Calculated properties

According to DD-PBE0 on HSE06 geometries, Sc on Hf's site next to Zr on Hf's site in monoclinic HfO2 (space group P21/c) (charge +1, spin 1, about C1 symmetry, nucleus: Sc with 7 O at 2.11 to 2.21 Å, part of the defect, 2.16 Å from the atom with the most spin) (remark: not checked against measurements; the sign means little, as η is near 1) has a quadrupole coupling eQVzz/h of ⁴⁵Sc of 9.48 MHz.
At the r²SCAN on HSE06 geometries level, a nearest-neighbor Zr_Al–Sc_Al pair in wurtzite aluminium nitride (charge -1, spin 1, about Cs symmetry, nucleus: Sc with 4 N at 2.07 to 2.13 Å, part of the defect, 2.79 Å from the atom with the most spin) (remark: not checked against measurements) shows a quadrupole coupling eQVzz/h of ⁴⁵Sc of -14.2 MHz.